Computed values

Calculations on Zr-doped SrTiO3 perovskite (5 Zr replacing Ti per 8 f.u.) (one stress-free quasi-random supercell, space group: P1, pseudocubic axes: a ≤ b ≤ c, single domain, temperature: 0 K, strain: fixed) with DFT (LDA) (remark: the same calculation in r2SCAN+rVV10 missed its lab check; the cell is polar, so this may be a frozen ferroelectric's response; omits the quantum motion that keeps real SrTiO3 non-polar) yield a smallest eigenvalue of the static dielectric tensor of 41.3, an intermediate principal value of the static permittivity tensor of 47.7 and a largest eigenvalue of the static dielectric tensor of 70.6.